Calculations on cubic Cs₂SnI₆ (Fm3̄m) with GGA-PBE (remark: doubtful: the gap is so narrow that the bands may be inverted) yield a hole eff. mass (directional harmonic avg.) of 1.002 m_0.
With GGA-PBE, we obtain for rocksalt MgS (Fm3̄m) (+3.6% shear strain between [001] and [110]) a hole eff. mass (directional harmonic avg.) of 0.506 m_0, an E_strain of 3.902 meV/atom and a shear stress of 1.943 GPa.
With r²SCAN, we obtain for monoclinic ordered Sn₀.₅Si₀.₅O₂ (P2) a hole eff. mass (directional harmonic avg.) of 5.633 m_0.
With rSCAN, we obtain for diaspore-type HScO₂ a hole eff. mass (directional harmonic avg.) of 2.371 m_0.